Bi2S2Se (Immm)
functional: HSE06
E_f: -0.3 eV per atom